DFT results

[r2SCAN] Au3 Mg9 Y1 in C2/m: C46 = -2.9 GPa
[r2SCAN] Au1 Cu1 Nb2 S4 in P-3m1: C11 = 163 GPa, C12 = 45.0 GPa, C13 = 73.9 GPa, C33 = 396 GPa, C44 = 16.9 GPa, C14 = 0.3 GPa
[r2SCAN] LaMgGe in P4/nmm: C11 = 122 GPa, C12 = 29.3 GPa, C13 = 34.4 GPa, C33 = 100 GPa, C44 = 39.2 GPa, C66 = 55.2 GPa
[r2SCAN+rVV10] Ba7SrPd3 in Cm: C46 = -2.6 GPa
[r2SCAN+rVV10] Bi2 Sb1 Se3 Y6 in C2/m: C44 = 75.2 GPa, C55 = 34.4 GPa, C66 = 32.6 GPa, C15 = 18.9 GPa, C25 = -12.3 GPa, C35 = -9.3 GPa
[r2SCAN] La2MoO6 in C2/c: C44 = 47.3 GPa, C55 = 55.0 GPa, C66 = 37.4 GPa, C15 = 8.1 GPa, C25 = 6.9 GPa, C35 = 11.4 GPa
[r2SCAN+rVV10] Cd1 Cs1 Se3 Y1 in Cmcm: C11 = 64.3 GPa, C12 = 15.5 GPa, C13 = 14.3 GPa, C22 = 35.1 GPa, C23 = 10.5 GPa, C33 = 79.5 GPa
[r2SCAN+rVV10] Au1 Ba2 Ir1 N1 in P4/mmm: C11 = 112 GPa, C12 = 29.8 GPa, C13 = 32.4 GPa, C33 = 330 GPa, C44 = 19.7 GPa, C66 = 18.8 GPa
[r2SCAN] C2 Hf1 Sc3 Se2 in P3m1: C11 = 263 GPa, C12 = 69.1 GPa, C13 = 68.0 GPa, C33 = 264 GPa, C44 = 98.1 GPa, C14 = -1.8 GPa
[r2SCAN] C2 Ge2 La5 in Pbam: C11 = 76.5 GPa, C12 = 37.7 GPa, C13 = 44.5 GPa, C22 = 92.8 GPa, C23 = 40.2 GPa, C33 = 117 GPa
[r2SCAN+U] SrMn(BO3)2 in R-3: C11 = 291 GPa, C12 = 78.9 GPa, C13 = 83.5 GPa, C33 = 132 GPa, C44 = 42.2 GPa, C14 = 20.6 GPa
[r2SCAN+U+rVV10] Cl6 Cr1 K1 V1 in P-31c: C11 = 55.7 GPa, C12 = 23.7 GPa, C13 = 16.2 GPa, C33 = 22.5 GPa, C44 = 11.2 GPa, C15 = 5.1 GPa
[r2SCAN] Ca2 Rh1 in Fm-3m: C11 = 95.6 GPa, C12 = 16.6 GPa, C44 = 7.1 GPa
[r2SCAN] CaAu2GaGe in P4/nmm: C11 = 121 GPa, C12 = 52.9 GPa, C13 = 79.5 GPa, C33 = 127 GPa, C44 = 26.1 GPa, C66 = 17.8 GPa
[r2SCAN] GdAg2Si2 in I4/mmm: C11 = 170 GPa, C12 = 61.9 GPa, C13 = 74.0 GPa, C33 = 178 GPa, C44 = 72.0 GPa, C66 = 53.9 GPa
[r2SCAN] Ag1 Cu1 F8 Sr2 in P-1: C45 = -7.5 GPa, C46 = 1.3 GPa, C56 = -7.9 GPa